Calculated properties

## β-BaCu2S2
r²SCAN shifted to the HSE06 gap results
refractive index at 589 nm (across c): 2.75
refractive index at 589 nm (along c): 3.11